Task: estimate the rVV10 result for Y4Se3SCl4 (space group Fmm2, #42).
Answer: E_f -2.22 eV atom⁻¹

Q: What does r2SCAN+SOC give for LuTi2Ga4 (space group I4/mmm, #139)?
A: The E_f is -0.59 eV atom⁻¹.

Q: What does MS0 give for ordered Mg0.5Zn0.5Lu (space group Fm-3m, #225)?
A: The E_f is -0.15 eV atom⁻¹.

Task: estimate the r2SCAN meta-GGA result for SrCaNBr (space group R-3m, #166).
Answer: E_f -1.61 eV atom⁻¹

Q: What does DFT (PBEsol) give for NiHfN2 (space group I41/amd) (remark: not the ground state; doubtful)?
A: The E_f is -0.80 eV atom⁻¹.

Q: What does DFT-LDA give for LaYSiSe (space group R3m, #160)?
A: The E_f is -1.36 eV atom⁻¹.

Q: What does r2SCAN+D3(BJ) give for CdGePBi (space group I212121)?
A: The E_f is 0.07 eV atom⁻¹.

Task: estimate the PET-OMat-S (machine-learned potential) result for Y6AlCr2N3 (space group C2/m, #12) (remark: not the ground state).
Answer: E_f -0.63 eV atom⁻¹

Task: estimate the rev-vdW-DF2 result for CuCd2AlS4 (space group I-4, #82).
Answer: E_f -0.85 eV atom⁻¹

Task: estimate the optB88-vdW result for Mg2Ru3In (space group Cmmm, #65) (remark: doubtful: it includes the strain energy of another functional's geometry).
Answer: E_f 0.15 eV atom⁻¹

Q: What does r2SCAN meta-GGA give for CdZrN2 (space group R-3m, #166)?
A: The E_f is -0.91 eV atom⁻¹.

Task: estimate the PET-OMat-S (machine-learned potential) result for Ba2AuBi (space group Fm-3m, #225).
Answer: E_f -0.85 eV atom⁻¹

Q: What does HSE06 hybrid DFT give for K2NaBr3 (space group Immm, #71)?
A: The E_f is -1.85 eV atom⁻¹.

Task: estimate the DFT-LDA result for HgSnAs2 (space group I-42d) (remark: doubtful: it includes the strain energy of another functional's geometry).
Answer: E_f 0.00 eV atom⁻¹

Q: What does PET-OMat-S (machine-learned potential) give for TiHf2S4Se2 (space group P-3m1) (remark: doubtful: it includes the strain energy of another functional's geometry)?
A: The E_f is -1.37 eV atom⁻¹.

Task: estimate the DFT-LDA result for SrZnO2 (space group Pnma) (remark: doubtful: this method may have relaxed the cell to another structure than the given one).
Answer: E_f -2.64 eV atom⁻¹

Task: estimate the MACE-MPA-0 (machine-learned potential) result for La2Mn4Al3GaC2 (space group I4mm, #107).
Answer: E_f -0.35 eV atom⁻¹

Q: What does HSE06 hybrid DFT give for Rb2HfBr6 (space group Fm-3m, #225)?
A: The E_f is -1.86 eV atom⁻¹.

Task: estimate the MACE-MPA-0 (machine-learned potential) result for CaCuSi2 (space group P63/mmc, #194).
Answer: E_f -0.26 eV atom⁻¹

Task: estimate the r2SCAN+SOC result for Mo4AlPt3 (space group Amm2, #38).
Answer: E_f -0.31 eV atom⁻¹

Task: estimate the r2SCAN+D4 result for GaAlInBP4 (space group Pm, #6) (remark: doubtful: it includes the strain energy of another functional's geometry).
Answer: E_f -0.29 eV atom⁻¹

Task: estimate the DFT (PBEsol) result for MgCu2SnOSe3 (space group Cm).
Answer: E_f -0.64 eV atom⁻¹

Task: estimate the DFT-LDA result for monoclinic Ba2BiTaO6.
Answer: E_f -2.94 eV atom⁻¹

Task: estimate the r2SCAN meta-GGA result for LiGaSe2 (space group P-4m2, #115).
Answer: E_f -1.04 eV atom⁻¹